Q: What does HSE06 give for a Li-on-Al substitution in zinc-blende AlP (remark: a charge may not be stable)?
A: The PL band width W(300 K) for electron capture by the -1 state is 0.35 eV.

Q: What does r2SCAN on HSE06 geometries give for a Pd-on-Zr substitution in monoclinic ZrO2 in P21/c (charge +1, spin 1/2, about C1 symmetry, nucleus: Zr with 7 O at 2.05 to 2.36 Å, 2.36 Å from the atom with the most spin) (remark: hardly checked against measurements for such a metal; a lower, rearranged state exists; the isotropic part lacks core polarization; in a test radical the isotropic part was over 25% off the all-electron value)?
A: The anisotropic component (A∥ − A_iso)/2 of the ⁹¹Zr hyperfine tensor is 0.42 MHz.